First-principles data

formula; space group; system; theory; calculated minimum direct band gap [eV]
Ba2 O6 Sb1 Tl1; I4/m; under an applied pressure of 12 GPa; HSE12s+SOC; 2.466